DFT results

W2N (space group I41/amd), on the lattice of Ti2N
functional: PBEsol
average distance from each atom to its closest neighbor: 2.055 Å
mean W-site bond distance (CN = 3): 2.131 Å

PtAl2 (space group Fm-3m), on the lattice of PtSn2
functional: PBEsol
average distance from each atom to its closest neighbor: 2.794 Å
mean Al-site bond distance (CN = 4): 2.794 Å

NaNCO (space group R3m), ε_biax = +2% in the (0001) plane, all other strains zero
functional: r2SCAN
average distance from each atom to its closest neighbor: 1.511 Å
d_min(N–first shell): 1.187 Å
maximum first-shell bond length around nitrogen: 1.187 Å

MgZnO2 (space group P-4m2), +2% biaxial strain in the (100) plane, other dimensions held
functional: PBEsol
average distance from each atom to its closest neighbor: 1.995 Å
d_min(Mg–first shell): 1.990 Å
maximum first-shell bond length around magnesium: 1.998 Å

rutile ZnF2 (space group P42/mnm)
functional: PBEsol
remark: doubtful
average distance from each atom to its closest neighbor: 2.028 Å

zinc-blende GaAs (space group F-43m), -1.5% uniaxial strain along [110], other dimensions held
functional: PBEsol
average distance from each atom to its closest neighbor: 2.435 Å
d_min(As–first shell): 2.435 Å
maximum first-shell bond length around arsenic: 2.446 Å

TiMoC (space group R3m), fixed TiTaC cell
functional: r2SCAN
average distance from each atom to its closest neighbor: 2.129 Å
mean Mo-site bond distance (CN = 3): 2.124 Å

hcp Zn (space group P63/mmc), uniaxial [11-20] strain of +3.6%, laterally clamped
functional: PBEsol
remark: doubtful: the k-mesh, or the interpolation on it, may be too coarse
average distance from each atom to its closest neighbor: 2.661 Å
d_min(Zn–first shell): 2.661 Å
maximum first-shell bond length around zinc: 2.808 Å

RbLiSe (space group P4/nmm), fixed RbLiS cell
functional: PBEsol
average distance from each atom to its closest neighbor: 2.804 Å
mean Se-site bond distance (CN = 4): 2.554 Å

LuBi2O4Br (space group P4/mmm), fixed LuBi2O4Cl cell
functional: PBEsol
average distance from each atom to its closest neighbor: 2.370 Å
mean Br-site bond distance (CN = 20): 3.546 Å

TiMoN2 (space group Imm2), ε_biax = -2.4% in the (001) plane, all other strains zero
functional: r2SCAN
average distance from each atom to its closest neighbor: 2.111 Å
d_min(Ti–first shell): 2.097 Å
maximum first-shell bond length around titanium: 2.141 Å

B2NP (space group P3m1), ε_biax = +1.5% in the (0001) plane, all other strains zero
functional: PBEsol
average distance from each atom to its closest neighbor: 1.702 Å
d_min(P–first shell): 1.861 Å
maximum first-shell bond length around phosphorus: 1.976 Å

Sr2CuO3 (space group Immm), fixed Sr2PdO3 cell
functional: r2SCAN
average distance from each atom to its closest neighbor: 2.173 Å
mean Cu-site bond distance (CN = 4): 1.981 Å

SnGe (space group F-43m), +3% biaxial strain in the (001) plane, other dimensions held
functional: r2SCAN
average distance from each atom to its closest neighbor: 2.707 Å
d_min(Sn–first shell): 2.707 Å
maximum first-shell bond length around tin: 2.707 Å

rock-salt SrSe (space group Fm-3m), ε_biax = -3.6% in the (001) plane, all other strains zero
functional: PBEsol
average distance from each atom to its closest neighbor: 2.989 Å
d_min(Se–first shell): 2.989 Å
maximum first-shell bond length around selenium: 3.101 Å

TiAu2Al (space group Fm-3m), fixed ScAu2Al cell
functional: PBEsol
average distance from each atom to its closest neighbor: 2.818 Å
mean Ti-site bond distance (CN = 8): 2.818 Å